Simulation summary

formula	case	method	remark	stretching force constant between Au and Ge (the 3 nearest Ge) [eV/Å²]	stretching force constant between Au and Ge (the 4th nearest Ge) [eV/Å²]
zinc-blende GeSi	Au_Si center, ordered host, defect in charge state -1	DFT-r2SCAN	rough, as its electronic state depends on the k-points; sensitive to a small gap between the defect's levels	6.9	6.0